Compound	Symmetry	System	Method	Remark	Result	measured
enargite-type Cu$_{3}$PSe$_{4}$	-	+0.5% isotropic strain within the (100) plane	PET-OMAD-S (machine-learned potential)	-	energy relative to the unstrained cell 0.377 meV/atom; mean in-plane stress, positive in tension 0.599 GPa	-
In4Te2SeS	P3m1	-0.5% uniaxial strain along [11-20]	PET-OMat-S+D3(BJ) (machine-learned potential)	-	energy relative to the unstrained cell 0.118 meV/atom; uniaxial stress, positive in tension -0.244 GPa	-
monoclinic NiIrCl$_{6}$	C2, #5	-4.5% [100] uniaxial strain, lateral dimensions fixed	PBE+D3(BJ)	-	mean distance to the nearest neighbour 2.313 Å; shortest distance from Cl to its first shell of neighbours 2.297 Å; longest distance from Cl to its first shell of neighbours 2.338 Å	-
rhombohedral SnSi$_{3}$	R3m, #160	+3% [0001] uniaxial strain, lateral dimensions fixed	DFT (PBEsol)	-	lowest optical phonon at the zone centre (negative if imaginary) 79.99 cm⁻¹	-
m-HfO$_{2}$	-	-	DFT (PBEsol)	-	energy of formation -3.63 eV per atom	formation enthalpy = -1113 kJ/mol, or -3.8457 eV/atom (monoclinic, 298 K)
monoclinic TaNbMo$_{2}$	P2/m, #10	-	DFT (LDA)	-	density of states within about 0.2 eV of the Fermi level 0.681 states/eV per atom; mean Fermi velocity 5.919 10⁵ m/s	-
monoclinic HfZr$_{3}$O$_{8}$	C2/m, #12	-3% axial strain in the [010] direction	DFT (PBEsol)	-	longest distance from O to its first shell of neighbours 2.108 Å; mean transverse strain 1.022 %	-
Ti3NbCo8	R3m	-1.5% biaxial strain in the (11-20) plane	DFT (PBEsol)	doubtful	mean distance to the nearest neighbour 2.419 Å; shortest distance from Nb to its first shell of neighbours 2.687 Å; longest distance from Nb to its first shell of neighbours 2.878 Å	-
tetragonal HfCoNiSi$_{2}$	I-4m2, #119	under +2.25% shear between [100] and [001]	DFT (PBEsol)	-	density of states within about 0.2 eV of the Fermi level 0.695 states/eV per atom; spin polarisation near the Fermi level 5.05 %; largest spin moment on one atom 0.276 μB; energy relative to the unstrained cell 2.248 meV/atom; shear stress 2.446 GPa	-
cuprite Cu$_{2}$O	-	-	DFT (PBEsol)	-	bulk modulus 130 GPa	bulk modulus = 111.96 GPa (298 K, adiabatic)
rhombohedral PbCdTe$_{2}$	R-3m, #166	+0.75% isotropic strain within the (0001) plane	DFT (LDA)	-	energy relative to the unstrained cell 0.656 meV/atom; mean in-plane stress, positive in tension 0.530 GPa	-
orthorhombic Ba$_{2}$TiSnO$_{6}$	Amm2, #38	-	LDA+U	doubtful	hole mass (harmonic mean over directions) 1.299 m_e	-